At the MS-B86bl level, RhPt2 (space group I4/mmm, tetragonal) shows a density of states within about 0.4 eV of the Fermi energy of 1.586 states/eV per atom.
At the MACE-MPA-0 (machine-learned potential) level, LaSc3As2P2 (space group Cmmm) (1 + 1 superlattice) shows a G_VRH of 52.02 GPa, a Hill-averaged Young's modulus of 129.0 GPa, a highest phonon frequency at q = 0 for the cell used in the calculation of 299.6 cm^-1, a Voigt-Reuss-Hill Poisson ratio ν_VRH of 0.240, a longitudinal acoustic velocity (polycrystalline average) of 5.740 km s⁻¹ and a transverse acoustic velocity vT in polycrystalline form of 3.358 km s⁻¹.
At the hybrid DFT (HSE06) level, chalcopyrite CdSiP2 shows an average electron effective mass of 0.33 m₀.
According to DFT (PBEsol), Ru6Co4CuNi (space group P3m1, trigonal) (2:2 superlattice) has a density of 10.95 g/cm³, an average nearest-neighbor distance of 2.502 Å, a lattice constant a of 2.628 Å, a cell parameter along the c axis of 48.91 Å, an average nearest-neighbor distance around Ni (CN = 12) of 2.567 Å and an average nearest-neighbor distance around Cu (CN = 12) of 2.604 Å.
According to sX-LDA, a 2D sheet of Te2As2S has a theoretical minimum vertical band gap of 1.262 eV.
At the DFT (r2SCAN) level, ZrTaSiGe3 (space group Pmm2, orthorhombic) (2:2 superlattice) shows a density of 8.586 g/cm³, an average nearest-neighbor distance of 2.754 Å, a lattice constant a of 4.757 Å, a lattice parameter b of 4.759 Å, a cell parameter along the c axis of 17.71 Å and an average nearest-neighbor distance around Ta (CN = 10) of 2.758 Å.
At the HSEsol level, MnFeNi4GaSi (space group P4/mmm, tetragonal) (3:3 superlattice) shows a density of states within about 0.4 eV of the Fermi energy of 0.204 states/eV per atom, a spin polarization near the Fermi level of 22.78 % and a maximum spin magnetic moment on a single atom of 3.886 μB.
At the DFT (r2SCAN) level, MgAgP (space group P4/nmm) shows a formation enthalpy of -0.34 eV per atom.